| crystal | case | theory | remark | result |
|---|---|---|---|---|
| amorphous In-Zn-O with In:Zn = 5:1 | O atom (bonded to 3 In and 1 Zn at 2.07 to 2.33 Å), pristine, quenched model 3 | r2SCAN meta-GGA | such values missed their lab check; a learned potential made the glass | ¹⁷O C_Q -1.97 MHz; quadrupolar asymmetry parameter η$_Q$ 0.68 |
| amorphous In-Ga oxide (In:Ga = 1:2) | O atom (bonded to 3 Ga; 2.79 Å from the defect) at an O vacancy (charge 0; the missing O was bonded to 3 Ga; nearest metals Ga at 1.5 Å, Ga at 1.6 Å, Ga at 2.6 Å, In at 3.1 Å and Ga at 3.4 Å) | HSE06 on r2SCAN geometries | such values missed their lab check; a learned potential made the glass | ¹⁷O C_Q 6.25 MHz |
| amorphous In-Ga oxide (In:Ga = 2:1) | O atom (bonded to 1 In and 2 Ga at 1.89 to 2.11 Å), defect-free, quenched sample 8 | r2SCAN meta-GGA | such values missed their lab check; a learned potential made the glass | ¹⁷O C_Q 4.56 MHz; quadrupolar asymmetry parameter η$_Q$ 0.39 |
| amorphous In-Ga-Zn-O (In:Ga:Zn = 10:1:1) | O atom (bonded to 4 In; 2.94 Å from the defect) at an O vacancy holding two H (charge +2; as one H on metal and a hydroxyl; the missing O was bonded to 3 In and 1 Ga; nearest metals Ga at 1.8 Å, In at 2.2 Å, In at 2.5 Å, In at 2.8 Å and In at 3.6 Å) | HSE06 on r2SCAN geometries | such values missed their lab check; a learned potential made the glass; includes a lasting rearrangement of the glass | ¹⁷O C_Q -2.64 MHz |
| amorphous In-Ga-Zn-O (In:Ga:Zn = 2:3:1) | O atom (bonded to 2 In and 1 Ga at 1.84 to 2.20 Å), pristine, quenched model 5 | r2SCAN meta-GGA | such values missed their lab check; a learned potential made the glass | ¹⁷O C_Q 5.16 MHz; quadrupolar asymmetry parameter η$_Q$ 0.14 |
| amorphous In-Ga-Zn-O (In:Ga:Zn = 5:1:6) | O atom (bonded to 2 In and 2 Zn; 2.97 Å from the defect) at an O vacancy holding one H (charge -1; as H on metal; the missing O was bonded to 4 Zn; nearest metals Zn at 1.8 Å, Zn at 1.9 Å, Zn at 2.1 Å, Zn at 2.1 Å and Ga at 3.5 Å) | r2SCAN meta-GGA | such values missed their lab check; a learned potential made the glass; it may ionize in a larger cell; metals trap two of the electrons, and in HSE06 such forms are almost never as stable as charge +1 | ¹⁷O C_Q -1.61 MHz; quadrupolar asymmetry parameter η$_Q$ 0.64 |
| amorphous In-Ga-Zn-O (In:Ga:Zn = 2:1:3) | O atom (bonded to 2 Ga and 1 Zn; 2.43 Å from the defect) at an O vacancy (charge +2; the missing O was bonded to 3 In and 1 Ga; nearest metals In at 2.2 Å, In at 2.3 Å, In at 2.5 Å, Ga at 2.6 Å and Ga at 3.1 Å) | LAK on r2SCAN geometries | such values missed their lab check; a learned potential made the glass | ¹⁷O C_Q 4.25 MHz |
| Ga$_2$O$_3$ in the amorphous phase | O atom (bonded to 3 Ga; 2.81 Å from the defect) at an O vacancy (charge +2; the missing O was bonded to 3 Ga; nearest metals Ga at 2.4 Å, Ga at 2.7 Å, Ga at 2.8 Å, Ga at 3.0 Å and Ga at 3.0 Å) | r2SCAN meta-GGA | such values missed their lab check; a learned potential made the glass | ¹⁷O C_Q 5.16 MHz; quadrupolar asymmetry parameter η$_Q$ 0.46 |